## amorphous oxide with a metal composition of In:Ga:Zn = 1:3:2, O atom (bonded to 1 Ga and 4 Zn; to 4 Zn without the defect; 3.57 Å from the defect) at interstitial H (charge -1; as H on metal; nearest metals Zn at 1.6 Å, Ga at 2.2 Å, Zn at 2.7 Å, Ga at 2.9 Å and In at 3.0 Å)
LAK on r²SCAN geometries results
remark: such values missed their lab check; a learned potential made the glass; usually not the lowest form at this charge
NQCC C_Q for ¹⁷O: 3.40 MHz

## gas-phase dissociative electron attachment e⁻ + Se(SiMe3)Cl → SeCl⁻ + SiMe3
r²SCAN-D4//ωB97X-D3(BJ) results
remark: not checked against measurements
thermochemical threshold at 0 K: 0.89 eV

## gas-phase ligand exchange MoH2Cp2 + AlCl3 → MoH2CpCl + AlCpCl2
transition-state theory with Eckart tunneling on PW6B95-D3(BJ)//ωB97X-D3(BJ) results
remark: not checked against measurements; the pair may be trapped as a complex
log10(k∞/cm³ molecule⁻¹ s⁻¹) at 100 °C: -31.2
log10(k∞/cm³ molecule⁻¹ s⁻¹) at 200 °C: -26.1
log10(k∞/cm³ molecule⁻¹ s⁻¹) at 300 °C: -23.5
log10(k∞/cm³ molecule⁻¹ s⁻¹) at 400 °C: -22.1

## amorphous GaZnO_x (Ga/Zn = 1/5), O atom (bonded to 1 Ga and 3 Zn; 2.81 Å from the defect) at interstitial H (charge -1; as H on metal; nearest metals Zn at 1.6 Å, Zn at 1.8 Å, Zn at 2.6 Å, Ga at 2.9 Å and Zn at 3.2 Å)
HSE06 on r²SCAN geometries results
remark: such values missed their lab check; a learned potential made the glass; usually not the lowest form at this charge
NQCC C_Q for ¹⁷O: -3.46 MHz

## polar orthorhombic (Pca21) Hf0.5Zr0.5O2 with Gd on 12.5% of the cation sites and compensating vacancies on 3.12% of the O sites, stress-free, one quasi-random Hf14Zr14Gd4O62 cell, uniform polarization reversal with oxygen crossing the cation planes, through Pbcm
r²SCAN+rVV10 results
mean anion shift relative to the cation sublattice: 0.770 Å
path-averaged effective charge of an anion: -2.01 e

## SiHF2* → SiHF* + F* on the Ni/Si-terminated NiSi(010) surface (lattice parameters b < a < c)
r²SCAN+rVV10//rev-vdW-DF2 results
remark: the same calculation in rev-vdW-DF2 missed its lab check
barrier height from the adsorbed reactant to the transition state: 0.12 eV

## H-WSTe-on-MoSe2 bilayer (AbA CbC, upper layer Te-W-S from the interface outward), atomic planes listed from the bottom, A/B/C for anions, layers strained to share one in-plane unit cell
r²SCAN+rVV10 results
remark: not checked against measurements
total energy referenced to the AbA BaB-stacked structure: 33.35 meV per unit cell
interlayer spacing d (between the facing atomic planes): 3.610 Å
out-of-plane potential difference (top minus bottom, in vacuum): -1306.8 mV
interlayer shear frequency ωS in the rigid-layer model: 8.4 cm⁻¹
layer-breathing phonon frequency with the layers treated as rigid: 24.4 cm⁻¹
sheet density of electrons donated by the lower layer to the upper layer: -5.19 ×10¹² cm⁻²

## second intermediate in the aqueous cleavage of the Si-O bond of Si(OSiH3)2F-OSiH3 (a cluster model of SiO2) by water (helped by NH4⁺), 3 further explicit waters, etchant at 1 mol/L, associative path; at this point: adduct
B3LYP-D4/C-PCM results
r(Si–O_leaving): 1.769 Å

## SiBrN(CH3)2* on Si-terminated C54-TiSi2(111)
rev-vdW-DF2 results
minimum adsorbate–surface N–Si distance: 2.06 Å
minimum adsorbate–surface Si–Ti distance: 2.43 Å
shortest bond from adsorbate Si to surface Si: 2.49 Å
r(C–N) within the adsorbate: 1.48 Å
r(N–Si) within the adsorbate: 1.86 Å
r(Si–Br) within the adsorbate: 2.27 Å

## amorphous oxide with a metal composition of In:Ga:Zn = 1:4:1, O atom (bonded to 1 In and 2 Ga; 3.16 Å from the defect) at an O vacancy holding one H (charge +1; as H on metal; the missing O was bonded to 3 Ga; nearest metals Ga at 1.8 Å, Ga at 2.0 Å, Ga at 2.2 Å, Ga at 3.1 Å and Zn at 3.1 Å)
LAK on r²SCAN geometries results
remark: such values missed their lab check; a learned potential made the glass
NQCC C_Q for ¹⁷O: 5.47 MHz

## gaseous InMe2(PH3)⁻, singlet, in loosely held pieces, anion of: dimethyl(phosphine)indium
ωB97X-D3(BJ) results
Hirshfeld charge on In: -0.17 e

## ordinary Al–O bond in the vicinity of the interface of amorphous Al2O3 on amorphous InGaZn4O7, 1.3 Å into the amorphous Al2O3 from interface 2, total charge 0, reaction: among the atoms of Al-O + HF, a step that breaks Ga-O, In-O, Zn-F, Zn-O, O-Al, O-H, Al-O and Al-O and forms In-O, Zn-O, O-Al, O-H, O-Al, Al-O, Al-F and Al-F
r²SCAN results
remark: one path at one site in one model; a more direct path may be much lower; more than one step, with one saddle converged; not checked against measurements
energy of the transition state with respect to the neutral site plus free HF: 1.61 eV